First-principles data

Compound, Space group, System, Method, Remark, Result, measured
Ga2 Hg1 Se2, "R-3m, rhombohedral", (0001) surface plane, r2SCAN+rVV10, -, semilocal electron affinity 4.13 eV; semilocal ionisation energy 5.49 eV, -
chalcopyrite ZnGeP2, I-42d, (110) surface, r2SCAN meta-GGA, -, surface energy 0.89 J/m², -
half-Heusler HfNiSn, "F-43m, cubic", (111) surface plane, "HSE06, as a correction to r2SCAN+rVV10", from the mean of two faces 0.8 eV apart; about 0.5 eV more on a face of like energy, ionisation energy by HSE06 4.03 eV; electron affinity by HSE06 at the most stable face 3.56 eV, -
witherite (BaCO3), -, -, r2SCAN meta-GGA, -, density 4.30 g/cm³; energy above competing phases -391 meV/atom; cohesive energy 6.09 eV/atom, density = 4.3 g/cm³ (synthetic)